Calculated properties

compound; space group; case; functional; conduction-band effective mass [m0]
CsTlBr2; P-3m1; -; SCAN; 0.42
thortveitite-type cadmium pyroarsenate; -; -; r²SCAN; 0.29
cadmium diphosphide; P2_1/c; -; TASK; 0.30
Y2Sc2GaN5; R3m; -1% biaxial strain in the (0001) plane; MS2; 0.29
YInGa2N4; I-4; -; r²SCAN; 0.21
Na2NbPO6; R32; -; GGA-PBEsol; 1.09
GeZr2O6; C2; +1% uniaxial strain along [001]; GGA-PBE; 0.72
HfSnGe4Si2O16; C2/m; -; GGA-PBEsol; 0.31